DFT results

- sp²-bonded amorphous BN, reaction B-N + H2S → B-SH + H-N of one molecule with one B-N bond, at one 1.48 Å bond picked for a low transition state and for a low product, with the attacked B bonded to 3 N, and the leaving N to 3 B at angles of 102° and 143° to the bond, in the product: r2SCAN+rVV10 (remark: the glass is a bond-switching model; other bonds change too) distance between the attacked B and the leaving N 3.40 Å, B–S_mol distance at the attacked B 1.82 Å, S(molecule)–H(transferred) distance 3.63 Å, d(N_leaving–H_transferred) 1.02 Å